harmonic transition-state theory on RPBE//rev-vdW-DF2 predicts that the formation of Hhfac* and CH₃CH₂O* from hfac* and CH₃CH₂OH* on Rh(111) (Hhfac: hexafluoroacetylacetone (enol), hfac: hexafluoroacetylacetonate) (remark: a lower minimum lies just before the saddle) has a log10 of the forward rate coefficient in s⁻¹ per surface site at 200 °C, for unit coverages of the reactants of 8.9, a log10 of the forward rate coefficient in s⁻¹ per surface site at 300 °C, for unit coverages of the reactants of 9.3 and a log10 of the forward rate coefficient in s⁻¹ per surface site at 400 °C, for unit coverages of the reactants of 9.6.

harmonic transition-state theory on RPBE//rev-vdW-DF2 predicts that CHCCC* dissociation into CCC* and CH* on the Al-terminated θ-CuAl₂(001) surface (remark: the surface itself rearranges) has a log10 kf(200 °C) in s⁻¹ of -4.0, a log10 kf(300 °C) in s⁻¹ of -1.0, a log10 kf(400 °C) in s⁻¹ of 1.1 and a log10 of the reverse rate constant in s⁻¹ at 300 °C, per site at unit coverages of -0.7.

harmonic transition-state theory on rev-vdW-DF2 predicts that the elementary step CH₃NCHO* + * → CH₃NCO* + H* on Cu(111) (remark: this method missed its lab check on barriers) has a log10 kf(200 °C) in s⁻¹ of 0.8, a log10 kf(300 °C) in s⁻¹ of 3.0, a log10 kf(400 °C) in s⁻¹ of 4.6 and a log10 of the reverse rate constant in s⁻¹ at 300 °C, per site at unit coverages of 9.1.

harmonic transition-state theory on RPBE//rev-vdW-DF2 predicts that the dissociation of adsorbed cyclo[CH₂CH₂CHCHCH] into adsorbed cyclopentadiene and H on the Si-terminated (101̄2) surface of NbSi₂ (remark: the surface itself rearranges; the barrier may be far too high, as the path may not begin at the reactant's lowest pose) has a log10 kf(200 °C) in s⁻¹ of -1.2, a log10 kf(300 °C) in s⁻¹ of 1.4, a log10 kf(400 °C) in s⁻¹ of 3.2 and a log10 of the reverse rate constant in s⁻¹ at 300 °C, per site at unit coverages of 2.6.

harmonic transition-state theory on rev-vdW-DF2 predicts that the reaction acac* → CH3C(CH)O* + CH3CO* on Mo(110) (acac: acetylacetonate) (remark: this method missed its lab check on barriers) has a log10 kf(200 °C) in s⁻¹ of 8.3, a log10 kf(300 °C) in s⁻¹ of 9.2, a log10 kf(400 °C) in s⁻¹ of 9.8 and a log10 of the reverse rate constant in s⁻¹ at 300 °C, per site at unit coverages of 4.1.

harmonic transition-state theory on optB88-vdW//rev-vdW-DF2 predicts that the reaction SiH2SiH2* → 2 SiH2* on Ni-terminated δ-Ni2Si(100) (axes b < a < c) (remark: the same calculation in rev-vdW-DF2 missed its lab check on barriers) has a log10 kf(200 °C) in s⁻¹ of 7.0, a log10 kf(300 °C) in s⁻¹ of 8.0, a log10 kf(400 °C) in s⁻¹ of 8.8 and a log10 of the reverse rate constant in s⁻¹ at 300 °C, per site at unit coverages of 9.2.

harmonic transition-state theory on RPBE//rev-vdW-DF2 predicts that the reaction CH3C(CH2)C(CH3)CH2O* → dmbd* + O* on Ru(10-15) (dmbd: 2,3-dimethylbutadiene) has a log10 kf(200 °C) in s⁻¹ of 3.9, a log10 kf(300 °C) in s⁻¹ of 5.5, a log10 kf(400 °C) in s⁻¹ of 6.7 and a log10 of the reverse rate constant in s⁻¹ at 300 °C, per site at unit coverages of -5.8.

harmonic transition-state theory on r2SCAN+rVV10//rev-vdW-DF2 gives the reaction Mo(NH3)Br4* → Mo(NH2)Br4* + H* on Mo/N-terminated β-Mo2N(001) (remark: the same calculation in rev-vdW-DF2 missed its lab check on barriers; may include the slab's own magnetism) a log10 kf(200 °C) in s⁻¹ of -0.3, a log10 kf(300 °C) in s⁻¹ of 1.8, a log10 kf(400 °C) in s⁻¹ of 3.4 and a log10 of the reverse rate constant in s⁻¹ at 300 °C, per site at unit coverages of -0.7.

harmonic transition-state theory on optB88-vdW//rev-vdW-DF2 gives hydrogen transfer from adsorbed Ta(CH₃O)₃(NH₂) to the N-terminated ε-TaN(101̄1) surface to form adsorbed Ta(CH₃O)₃(NH) (remark: the same calculation in rev-vdW-DF2 missed its lab check on barriers; a stray imaginary mode, so a lower structure may lie near) a log10 kf(200 °C) in s⁻¹ of 3.2, a log10 kf(300 °C) in s⁻¹ of 5.0, a log10 kf(400 °C) in s⁻¹ of 6.3 and a log10 of the reverse rate constant in s⁻¹ at 300 °C, per site at unit coverages of -3.3.

harmonic transition-state theory on rev-vdW-DF2 gives Al(CH₃)₃Cl(a) → Al(CH₃)₂Cl(a) + CH₃(a), NiAl(110), Al/Ni termination (remark: this method missed its lab check on barriers) a log10 kf(200 °C) in s⁻¹ of 11.1, a log10 kf(300 °C) in s⁻¹ of 11.6, a log10 kf(400 °C) in s⁻¹ of 11.9 and a log10 of the reverse rate constant in s⁻¹ at 300 °C, per site at unit coverages of 7.2.

harmonic transition-state theory on r2SCAN+rVV10//rev-vdW-DF2 gives the reaction Co(cyclo[C(CHCH3)CHCHCHCH])(EtCp)* → Co(EtCp)* + cyclo[C(CHCH3)CHCHCHCH]* on Al/Co-terminated CoAl(110) (remark: the same calculation in rev-vdW-DF2 missed its lab check on barriers; the energy of spin polarization is rev-vdW-DF2's; may be too high, as its change with spin is borrowed; no saddle, as the path falls straight to the products; the slab's lower magnetic state isn't used) a log10 kf(200 °C) in s⁻¹ of 12.2, a log10 kf(300 °C) in s⁻¹ of 12.5, a log10 kf(400 °C) in s⁻¹ of 12.6 and a log10 of the reverse rate constant in s⁻¹ at 300 °C, per site at unit coverages of 2.6.

harmonic transition-state theory on optB88-vdW//rev-vdW-DF2 gives the CHCHCCCH₂CHC* + O* → CCHCH₂CCCHC* + OH* step on the (111) surface of Ir (remark: the same calculation in rev-vdW-DF2 missed its lab check on barriers; a much lower path may exist) a log10 of the forward rate coefficient in s⁻¹ per surface site at 200 °C, for unit coverages of the reactants of -4.2, a log10 of the forward rate coefficient in s⁻¹ per surface site at 300 °C, for unit coverages of the reactants of -1.1, a log10 of the forward rate coefficient in s⁻¹ per surface site at 400 °C, for unit coverages of the reactants of 1.1 and a log10 of the reverse rate constant in s⁻¹ at 300 °C, per site at unit coverages of 3.5.

harmonic transition-state theory on r2SCAN+rVV10//rev-vdW-DF2 predicts that CH₃Cl* ⟶ CH₃* + Cl* at the Si-terminated (011) facet of RhSi (MnP structure type, lattice constants b < a < c) (remark: the same calculation in rev-vdW-DF2 missed its lab check on barriers) has a log10 kf(200 °C) in s⁻¹ of 5.1, a log10 kf(300 °C) in s⁻¹ of 6.3, a log10 kf(400 °C) in s⁻¹ of 7.2, a log10 of the reverse rate constant in s⁻¹ at 300 °C, per site at unit coverages of -12.1 and a log10 of the probability of reaction per surface impingement from the gas at 300 °C of -4.3.

harmonic transition-state theory on rev-vdW-DF2 gives the reaction TiCp(NH)Cl* → Ti(HCl)CpN* on N/Ti-terminated TiN(100) (remark: this method missed its lab check on barriers; probably too high; only an estimate, as no saddle converged) a log10 kf(200 °C) in s⁻¹ of -51.3, a log10 kf(300 °C) in s⁻¹ of -39.4 and a log10 kf(400 °C) in s⁻¹ of -30.9.

harmonic transition-state theory on rev-vdW-DF2 gives the elementary step CH₃NHC* + * → CH₂NHC* + H* on Ni(111) (remark: this method missed its lab check on barriers) a log10 kf(200 °C) in s⁻¹ of 0.0, a log10 kf(300 °C) in s⁻¹ of 2.1, a log10 kf(400 °C) in s⁻¹ of 3.5 and a log10 of the reverse rate constant in s⁻¹ at 300 °C, per site at unit coverages of 8.1.

harmonic transition-state theory on r2SCAN+rVV10//rev-vdW-DF2 predicts that SiH₂CH₃(a) → CH₃(a) + SiH₂(a), NiSi(111), Ni/Si termination (remark: the same calculation in rev-vdW-DF2 missed its lab check on barriers) has a log10 kf(200 °C) in s⁻¹ of 3.8, a log10 kf(300 °C) in s⁻¹ of 5.2, a log10 kf(400 °C) in s⁻¹ of 6.3 and a log10 of the reverse rate constant in s⁻¹ at 300 °C, per site at unit coverages of 0.6.

harmonic transition-state theory on r2SCAN+rVV10//rev-vdW-DF2 gives the dissociation step *CH₂C → *CH₂ + *C on the Si-terminated (111) facet of NiSi₂ (remark: the same calculation in rev-vdW-DF2 missed its lab check on barriers; the surface itself rearranges; a much lower path may exist) a log10 kf(200 °C) in s⁻¹ of -14.5, a log10 kf(300 °C) in s⁻¹ of -9.6, a log10 kf(400 °C) in s⁻¹ of -6.2 and a log10 of the reverse rate constant in s⁻¹ at 300 °C, per site at unit coverages of 4.6.

harmonic transition-state theory on optB88-vdW//rev-vdW-DF2 predicts that the reaction Ir(acac)2* → Ir(CH3C(O)CHC(CH2)O)(acac)* + H* on Al/Ir-terminated IrAl(110) (acac: acetylacetonate) (remark: the same calculation in rev-vdW-DF2 missed its lab check on barriers) has a log10 kf(200 °C) in s⁻¹ of 9.3, a log10 kf(300 °C) in s⁻¹ of 9.9, a log10 kf(400 °C) in s⁻¹ of 10.3 and a log10 of the reverse rate constant in s⁻¹ at 300 °C, per site at unit coverages of 3.1.

harmonic transition-state theory on rev-vdW-DF2 predicts that the reaction HCO* → CH* + O* on Si-terminated IrSi(011) (axes b < a < c) (remark: this method missed its lab check on barriers) has a log10 kf(200 °C) in s⁻¹ of 0.2, a log10 kf(300 °C) in s⁻¹ of 2.5, a log10 kf(400 °C) in s⁻¹ of 4.1 and a log10 of the reverse rate constant in s⁻¹ at 300 °C, per site at unit coverages of 11.0.

harmonic transition-state theory on rev-vdW-DF2 predicts that SiHCl₂(ads) → SiHCl(ads) + Cl(ads) on CoSi(100) with mixed Co/Si termination (remark: this method missed its lab check on barriers) has a log10 kf(200 °C) in s⁻¹ of 10.7, a log10 kf(300 °C) in s⁻¹ of 11.1, a log10 kf(400 °C) in s⁻¹ of 11.3 and a log10 of the reverse rate constant in s⁻¹ at 300 °C, per site at unit coverages of 12.0.

harmonic transition-state theory on r2SCAN+rVV10//rev-vdW-DF2 predicts that MoOI₄* → MoI₄* + O* on the Si-terminated Mo₃Si(110) surface (remark: the same calculation in rev-vdW-DF2 missed its lab check on barriers) has a log10 kf(200 °C) in s⁻¹ of 6.9, a log10 kf(300 °C) in s⁻¹ of 7.9, a log10 kf(400 °C) in s⁻¹ of 8.7, a log10 of the reverse rate constant in s⁻¹ at 300 °C, per site at unit coverages of 5.8 and a log10 of the probability of reaction per surface impingement from the gas at 300 °C of 0.0.

harmonic transition-state theory on r2SCAN+rVV10//rev-vdW-DF2 gives scission of TiF₃* into TiF₂* and F* on γ-TiAl(110) terminated by Al (remark: the same calculation in rev-vdW-DF2 missed its lab check on barriers; the energy of spin polarization is rev-vdW-DF2's; the slab's lower magnetic state isn't used) a log10 kf(200 °C) in s⁻¹ of 3.8, a log10 kf(300 °C) in s⁻¹ of 5.5, a log10 kf(400 °C) in s⁻¹ of 6.6 and a log10 of the reverse rate constant in s⁻¹ at 300 °C, per site at unit coverages of 10.0.

harmonic transition-state theory on optB88-vdW//rev-vdW-DF2 gives the reaction Hf(NH)Cl* → HfNCl* + H* on Hf/N-terminated HfN(100) (remark: the same calculation in rev-vdW-DF2 missed its lab check on barriers; the program warned about an electronic state; the barrier may be too low, as DFT didn't follow the whole path) a log10 kf(200 °C) in s⁻¹ of 1.5, a log10 kf(300 °C) in s⁻¹ of 3.5, a log10 kf(400 °C) in s⁻¹ of 4.9 and a log10 of the reverse rate constant in s⁻¹ at 300 °C, per site at unit coverages of 5.7.

harmonic transition-state theory on RPBE//rev-vdW-DF2 predicts that the reaction Ta(C2H5)I4* + H* → TaI4* + C2H6* on Al-terminated Al3Ta(110) has a log10 of the forward rate coefficient in s⁻¹ per surface site at 200 °C, for unit coverages of the reactants of 5.9, a log10 of the forward rate coefficient in s⁻¹ per surface site at 300 °C, for unit coverages of the reactants of 7.1, a log10 of the forward rate coefficient in s⁻¹ per surface site at 400 °C, for unit coverages of the reactants of 8.0 and a log10 of the reverse rate constant in s⁻¹ at 300 °C, per site at unit coverages of -11.7.

harmonic transition-state theory on optB88-vdW//rev-vdW-DF2 predicts that the reaction TiBr4* + SiI3* → TiBr3* + SiBrI3* on Si-terminated TiSi(210) (axes b < c < a) (remark: the same calculation in rev-vdW-DF2 missed its lab check on barriers; an adsorbate has partly split; close to its periodic image, so may depend on the cell's size; a lower path, on which other bonds change too, may exist; a much lower path may exist; no saddle was found on the path) has a log10 of the forward rate coefficient in s⁻¹ per surface site at 200 °C, for unit coverages of the reactants of -4.7, a log10 of the forward rate coefficient in s⁻¹ per surface site at 300 °C, for unit coverages of the reactants of -1.5, a log10 of the forward rate coefficient in s⁻¹ per surface site at 400 °C, for unit coverages of the reactants of 0.7 and a log10 of the reverse rate constant in s⁻¹ at 300 °C, per site at unit coverages of 1.8.

harmonic transition-state theory on rev-vdW-DF2 predicts that the reaction Mo(CO)2* → Mo(CO)* + CO* on Si-terminated hexagonal MoSi2(10-11) (remark: this method missed its lab check on barriers; the surface itself rearranges; only an estimate, as no saddle converged) has a log10 kf(200 °C) in s⁻¹ of 4.6, a log10 kf(300 °C) in s⁻¹ of 6.0 and a log10 kf(400 °C) in s⁻¹ of 7.0.

harmonic transition-state theory on r2SCAN+rVV10//rev-vdW-DF2 gives the surface reaction HCN* → CH* + N* on the Si-terminated PtSi(011) surface (axes b < a < c) (remark: the same calculation in rev-vdW-DF2 missed its lab check on barriers; the surface itself rearranges; a much lower path may exist) a log10 kf(200 °C) in s⁻¹ of -9.4, a log10 kf(300 °C) in s⁻¹ of -5.6, a log10 kf(400 °C) in s⁻¹ of -2.8 and a log10 of the probability of reaction per surface impingement from the gas at 300 °C of -10.6.

harmonic transition-state theory on optB88-vdW//rev-vdW-DF2 gives the surface reaction cyclo[CH₂CH₂CH₂CHCH](ads) → cyclo[CH₂CH₂CHCHCH](ads) + H(ads) on Co(0001) (remark: the same calculation in rev-vdW-DF2 missed its lab check on barriers) a log10 kf(200 °C) in s⁻¹ of 9.2, a log10 kf(300 °C) in s⁻¹ of 9.9, a log10 kf(400 °C) in s⁻¹ of 10.4, a log10 of the reverse rate constant in s⁻¹ at 300 °C, per site at unit coverages of 8.4 and a log10 of the probability of reaction per surface impingement from the gas at 300 °C of 0.0.

harmonic transition-state theory on r2SCAN+rVV10//rev-vdW-DF2 predicts that CH₃CHCH₂* → CH₃CHCH* + H* on the Si-terminated TaSi₂(101̄2) surface (remark: the same calculation in rev-vdW-DF2 missed its lab check on barriers) has a log10 kf(200 °C) in s⁻¹ of 5.6, a log10 kf(300 °C) in s⁻¹ of 7.0, a log10 kf(400 °C) in s⁻¹ of 7.9, a log10 of the reverse rate constant in s⁻¹ at 300 °C, per site at unit coverages of 4.4 and a log10 of the probability of reaction per surface impingement from the gas at 300 °C of -0.7.

harmonic transition-state theory on rev-vdW-DF2 gives SiCl₂CH₃* → SiClCH₃* + Cl* on the Si-terminated CoSi₂(111) surface (remark: this method missed its lab check on barriers) a log10 kf(200 °C) in s⁻¹ of 10.1, a log10 kf(300 °C) in s⁻¹ of 10.5, a log10 kf(400 °C) in s⁻¹ of 10.8 and a log10 of the reverse rate constant in s⁻¹ at 300 °C, per site at unit coverages of 10.7.